Relaxed structures from a DFT study of CH2C(C)CC adsorbed on Al/Ru-terminated RuAl(110)

They can include metastable forms and reference structures, such as a clean host or a free molecule. Learned potentials proposed many of the starting structures, and made any amorphous part.

A slab (Al32C5H2Ru32), relaxed in rev-vdW-DF2 with the first 32 atoms held:
71
Lattice="10.3674 0 0 -3.4558 9.7744 0 0 0 22.5" pbc="T T F"
Ru 0.864 1.222 6
Al 3.456 1.222 6
Ru 6.048 1.222 6
Al 8.639 1.222 6
Al 0 3.665 6
Ru 2.592 3.665 6
Al 5.184 3.665 6
Ru 7.776 3.665 6
Ru -0.864 6.109 6
Al 1.728 6.109 6
Ru 4.32 6.109 6
Al 6.912 6.109 6
Al -1.728 8.553 6
Ru 0.864 8.553 6
Al 3.456 8.553 6
Ru 6.048 8.553 6
Al 0 0 8.116
Ru 2.592 0 8.116
Al 5.184 0 8.116
Ru 7.776 0 8.116
Ru -0.864 2.444 8.116
Al 1.728 2.444 8.116
Ru 4.32 2.444 8.116
Al 6.912 2.444 8.116
Al -1.728 4.887 8.116
Ru 0.864 4.887 8.116
Al 3.456 4.887 8.116
Ru 6.048 4.887 8.116
Ru -2.592 7.331 8.116
Al 0 7.331 8.116
Ru 2.592 7.331 8.116
Al 5.184 7.331 8.116
Ru 0.853 1.211 10.209
Al 3.444 1.21 10.232
Ru 6.042 1.216 10.221
Al 8.623 1.25 10.191
Ru 2.579 3.647 10.185
Al -0.011 3.65 10.223
Al 5.174 3.651 10.23
Ru 7.745 3.694 10.243
Ru -0.865 6.107 10.233
Al 1.723 6.102 10.231
Ru 4.329 6.103 10.218
Al 6.933 6.11 10.216
Ru 0.883 8.538 10.226
Al -1.699 8.557 10.169
Al 3.442 8.56 10.246
Ru 6.076 8.591 10.169
Al 5.285 7.404 12.084
Al 5.107 0.013 12.316
Al 1.707 2.381 12.348
Ru 4.287 2.441 12.317
Ru 9.454 2.387 12.305
Al -1.67 4.829 12.329
Ru 0.881 4.827 12.312
Al 3.422 4.86 12.263
Ru -0.92 9.672 12.3
Ru 7.739 0.009 12.418
Al 6.877 2.436 12.354
Ru -2.565 7.323 12.434
Al 0.086 7.28 12.353
Al 6.883 9.766 12.369
Ru 6.041 4.857 12.528
Ru 2.658 7.299 12.461
C 4.138 8.271 13.647
C 6.641 6.469 13.66
C 4.249 6.986 14.001
C 5.39 6.087 14.293
C 5.307 4.724 14.693
H 4.333 4.321 14.984
H 6.17 4.273 15.183

A slab (Al32C5H2Ru32), relaxed in rev-vdW-DF2 with the first 32 atoms held:
71
Lattice="10.3674 0 0 -3.4558 9.7744 0 0 0 22.5" pbc="T T F"
Ru 0.864 1.222 6
Al 3.456 1.222 6
Ru 6.048 1.222 6
Al 8.639 1.222 6
Al 0 3.665 6
Ru 2.592 3.665 6
Al 5.184 3.665 6
Ru 7.776 3.665 6
Ru -0.864 6.109 6
Al 1.728 6.109 6
Ru 4.32 6.109 6
Al 6.912 6.109 6
Al -1.728 8.553 6
Ru 0.864 8.553 6
Al 3.456 8.553 6
Ru 6.048 8.553 6
Al 0 0 8.116
Ru 2.592 0 8.116
Al 5.184 0 8.116
Ru 7.776 0 8.116
Ru -0.864 2.444 8.116
Al 1.728 2.444 8.116
Ru 4.32 2.444 8.116
Al 6.912 2.444 8.116
Al -1.728 4.887 8.116
Ru 0.864 4.887 8.116
Al 3.456 4.887 8.116
Ru 6.048 4.887 8.116
Ru -2.592 7.331 8.116
Al 0 7.331 8.116
Ru 2.592 7.331 8.116
Al 5.184 7.331 8.116
Al 3.443 1.222 10.217
Ru 6.044 1.219 10.208
Al 8.638 1.218 10.206
Al 5.152 3.645 10.215
Ru 7.756 3.642 10.191
Al -0.012 3.655 10.229
Ru 2.555 3.675 10.24
Ru -0.855 6.107 10.222
Al 1.758 6.107 10.202
Ru 4.324 6.107 10.196
Al 6.892 6.119 10.193
Ru 0.887 8.577 10.169
Al 3.482 8.565 10.223
Ru 6.066 8.553 10.22
Ru 0.858 1.225 10.256
Al -1.729 8.564 10.259
Al 0.231 7.324 12.134
Al 8.411 4.935 12.181
Ru 7.791 0.079 12.309
Al 10.329 0.069 12.333
Al 1.768 2.36 12.333
Ru 4.303 2.365 12.311
Ru 5.941 4.909 12.276
Ru 2.718 7.309 12.297
Al 5.234 7.409 12.348
Al 6.871 2.47 12.352
Al 3.471 4.814 12.357
Ru 7.773 7.304 12.408
Al 1.756 9.735 12.356
Ru -0.872 2.633 12.481
Ru 0.965 4.897 12.485
Ru -0.86 9.629 12.492
C -0.57 4.155 13.625
C -1.059 8.001 13.655
C -1.129 6.657 13.835
C -0.303 5.481 14.186
C 1.064 5.619 14.612
H 1.43 6.622 14.857
H 1.517 4.804 15.178
